In experiments on unstrained CrN (phase not stated), the ordered moment is 2.36 μB (for Cr, 4.2 K, low-temperature distorted phase, neutron diffraction). Within DFT (PBEsol), chromium nitride (CrN) (I4/mmm, No. 139) (under biaxial strain of +2.4% in the (100) plane, other dimensions fixed) is found to have a largest spin moment on one atom of 2.270 μB, an energy relative to the unstrained cell of 17.97 meV/atom and a mean in-plane stress, positive in tension of 14.04 GPa.
In the lab, unstrained PdMn (CuAuI type, P4/mmm) shows an ordered moment of 4.4 μB (for Mn, 298 K, neutron diffraction). Within DFT (PBE), L10 PdMn (P4/mmm, No. 123) ([100], [001] shear strain component = +5.4%) is found to have a largest spin moment on one atom of 3.798 μB, an energy relative to the unstrained cell of 12.26 meV/atom and a shear stress of 4.927 GPa.
CuInSn2O6 (Pmm2) (+2.4% uniaxial strain along [001]) was studied in HSE03, where its largest spin moment on one atom equals 0.091 μB.
Within DFT (PBE), Fe4TiLaSi4 (C2/m, No. 12) (remark: doubtful) is found to have a largest spin moment on one atom of 0.157 μB.
Ba2AsVO6 (Pm, No. 6) (at the lattice parameters of Ba2SbVO6) was studied in DFT (PBE) (remark: doubtful: the k-mesh, or the interpolation on it, may be too coarse), where its largest spin moment on one atom equals 0.635 μB.
NiVAlO4 (Imma) was studied in PBE+U, where its largest spin moment on one atom equals 1.870 μB.
ZnMnSe2 (P3m1, No. 156) (under biaxial strain of -2.4% in the (11-20) plane, other dimensions fixed) was studied in BLYP, where its largest spin moment on one atom equals 4.273 μB, its energy relative to the unstrained cell equals 11.23 meV/atom and its mean in-plane stress, positive in tension equals -2.866 GPa.
As measured, unstrained MnAu (body-centred tetragonal, c/a < 1, P4/mmm) has an ordered moment of 4.2 μB (for Mn). B2 MnAu (Pm-3m) (-3% biaxial strain in the (111) plane) was studied in AM05 (remark: doubtful: differences from other cells or methods may come from unequal k-meshes, smearings or other settings), where its largest spin moment on one atom equals 3.795 μB.
V2Mg2BaO8 (R-3, No. 148) was studied in PBE+U, where its largest spin moment on one atom equals 0.000 μB.
CrTiP4 (Pnnm, No. 58) was studied in DFT (PBE), where its largest spin moment on one atom equals 1.090 μB.
Fe2Hf3Si3 (Cmcm, No. 63) was studied in DFT (PBE), where its largest spin moment on one atom equals 0.000 μB.
Within DFT (PBE), CoMg5O6 (P3m1) is found to have a largest spin moment on one atom of 2.562 μB.